DFT results

Crystal	Space group	Case	Method	Remark	Result	lab value
Cd6Te3S2Se	Cm	-	DFT-PBE	doubtful: it includes the strain energy of another functional's geometry	formation energy -0.5 eV per atom	-
Ba$_4$CdO$_6$Sr	Pmmm	-	DFT-PBEsol	-	mean electron effective mass 0.44 electron masses	-
Ge$_5$N$_8$Si	Pm	neutral germanium vacancy (site 1 of 5), 28 atoms/cell	DFT-r2SCAN	-	net spin moment of the cell 4 μB	-
Fe$_2$KS$_3$	Cmcm	-	DFT (LDA)	doubtful	density of states within about 0.4 eV of the Fermi level 0.577 states/eV per atom	-
C$_6$Nb$_3$Si$_2$Zr	P3m1	-	DFT-r2SCAN	-	density of states within about 0.4 eV of the Fermi level 0.261 states/eV per atom	-
Pt4Si3Ge	Pm	-	DFT-PBEsol	-	mean distance from Si to its 8 nearest neighbours 2.618 Å; mean distance from Ge to its 8 nearest neighbours 2.655 Å	-
AgIrRu$_2$	Pmmm	-	PET-OMAD-S (machine-learned potential)	-	bulk modulus 229 GPa	-
rutile-type iridium oxide	-	-	DFT-r2SCAN	-	lattice constant a 4.506 Å; lattice constant c 3.179 Å	a = 4.49, c = 3.14 Å (rutile)
As$_2$GaIn$_2$Sb	P3m1	-	DFT-PBEsol	-	density of states within about 0.4 eV of the Fermi level 0.090 states/eV per atom	-
orthorhombic tantalum(V) nitride (001) surface	-	film thickness 5.1 Å	DFT-PBEsol	-	electron affinity 4.5 eV	-
Na2TaNbO6	R-3	neutral Na-on-Nb antisite, 40-atom cell, from the pure elements	PET-OMat-S (machine-learned potential)	-	formation energy 12.4 eV	-
dimolybdenum nitride (Mo$_2$N)	P6$_3$/mmc	(10$\bar{1}$0) face, film thickness 9.9 Å	DFT-PBE	-	mean distance to the nearest neighbour 2.134 Å; distance between the film's outermost nuclei 7.980 Å; shortest distance between two atoms 2.081 Å	-
Mo$_3$S$_4$Te$_2$	-	two-dimensional crystal	DFT-HSE06	-	calculated widest gap near the Fermi level 2.181 eV; calculated gap between filled and empty levels 2.181 eV	-
S$_3$SeSnTi	P3m1	neutral tin on the titanium site, 24 atoms per supercell, pure elements as reference	r2SCAN+D3(BJ)	-	formation energy 3.2 eV	-
Na4Ag4Se2TeS	I4mm	-	DFT (LDA)	-	density 5.642 g/cm³; mean distance to the nearest neighbour 2.770 Å; lattice constant a 5.906 Å; lattice constant c 14.20 Å; mean distance from Te to its 9 nearest neighbours 2.917 Å; mean distance from S to its 9 nearest neighbours 2.858 Å	-
Co$_3$GeNiSi$_3$	Pm	-	DFT-r2SCAN	-	density of states within about 0.4 eV of the Fermi level 0.395 states/eV per atom	-